{"formula": "amorphous InGaZnO4 (a-InGaZnO4)", "case": "O atom (bonded to 3 In and 1 Zn; 3.36 Å from the defect) at interstitial H (charge +1; as a hydroxyl; nearest metals Ga at 2.4 Å, Ga at 2.6 Å, In at 2.7 Å, In at 2.8 Å and In at 2.8 Å)", "xc": "r²SCAN", "remark": "such values missed their lab check; a learned potential made the glass", "quadrupole coupling C_Q of ¹⁷O [MHz]": 3.66, "field-gradient asymmetry η": 0.73}